Calculated properties

| Crystal | Symmetry | Case | Theory | Remark | Substitutional energy [eV] |
|---|---|---|---|---|---|
| MgRh₂Bi₄ | R3̄m, #166 | substitutional silver impurity at the magnesium site, 1 in 4 | DFT-HSE06 | - | 1.04 |
| Pd₂MnTe₄ | I4₁/amd, #141 | substitutional antimony impurity at the tellurium site, 1 in 16 | DFT (LDA) | doubtful: it includes the strain energy of another functional's geometry | 0.24 |
| titanium disulphide | I4₁/amd, #141 | substitutional indium impurity at the titanium site, 1 in 8 | MACE-MPA-0 (machine-learned potential) | - | 3.15 |
| Cd2Hg2S3Se | Pm | P substituting for Se, 1 in 4 | DFT-PBEsol | - | 1.43 |
| Cr₃GaN | R3̄m, #166 | substitutional cadmium impurity at the gallium site, 1 in 7 | DFT-HSE06 | - | 1.55 |
| strontium tetraborate | Pmn2₁, #31 | substitutional zinc impurity at the boron site (site 2 of 2), 1 in 16 | r2SCAN+rVV10 | doubtful: the cell isn't fully relaxed | 5.88 |
| Cs₂NbOCl₅ | I4mm, #107 | substitutional bromine impurity at the chlorine site (site 1 of 2), 1 in 20 | vdW-DF-cx | doubtful: it includes the strain energy of another functional's geometry | 0.38 |
| In₃AlSb₄ | R3m, #160 | substitutional silicon impurity at the antimony site (site 4 of 4), 1 in 16 | DFT (LDA) | doubtful: it includes the strain energy of another functional's geometry | 0.99 |
| W₂Mo₄C₅Si | P3m1, #156 | substitutional antimony impurity at the silicon site, 1 in 4 | DFT-PBEsol | - | 2.49 |
| HgZn₃Te₄ | Pmm2, #25 | substitutional arsenic impurity at the tellurium site (next to 2 Hg and 2 Zn), 1 in 16 | DFT-HSE06 | doubtful: it includes the strain energy of another functional's geometry | 1.45 |
| A15 Nb₃Rh | - | substitutional arsenic impurity at the rhodium site, 1 in 8 | PET-MAD-S 1.6 (machine-learned potential) | - | -0.55 |
| Ag₄Zn₅ | I4/mmm, #139 | substitutional nickel impurity at the zinc site (next to 4 Ag and 8 Zn), 1 in 15 | DFT-PBEsol | - | 0.11 |
| La2Ir2O7 | Fd-3m | N substituting for O (next to 4 La), 1 in 28 | DFT-HSE06 | - | 5.26 |
| BeHg3S4 | P1 | In substituting for Hg (site 3 of 3), 1 in 12 | rVV10 | doubtful: it includes the strain energy of another functional's geometry | -0.88 |
| MnFe3Co3Pt | P4mm | Ni substituting for Mn, 1 in 4 | DFT-PBEsol | not the ground state | -0.16 |
| Ca₅Cu₂Cd | Fmmm, #69 | substitutional sodium impurity at the calcium site (9-fold site), 1 in 20 | DFT-PBEsol | - | 0.62 |